Simulation summary

compound, system, method, remark, result
bare (0001)-oriented cobalt surface, "Co atom (in C10H8Co; bonded to 10 C, and to Co of the surface) of reacted CoCp2 (split into C10H8Co (on Co) and 2 × H (on Co)), surface coverage 1.19 nm⁻²", PBEsol ΔSCF on r²SCAN+rVV10 geometries, not checked against measurements; other products may be lower; less sure for a transition metal in a compound, "core-level Co 2p3/2 binding-energy shift (relative to Co bonded to 7 C in gaseous CoCp(CO)2, after adding the adsorbate-free surface's work function) -1.83 eV"
"CoSi2(111) (bare, Si-Co-Si termination)", "surface Co atom (bonded to 7 Si, and to Si of the adsorbate; 0.5 Å below the adsorbate-free surface's top heavy atom) beside reacted SiH3(NEt2) (split into C4H12NSi (on Co and Si) and H (on Co and Si)), surface coverage 0.91 nm⁻²", RPBE ΔSCF on r²SCAN+rVV10 geometries, "its lab check passed, but had no case like this; other products may be lower", XPS chemical shift of Co 2p3/2 from the substrate component 0.20 eV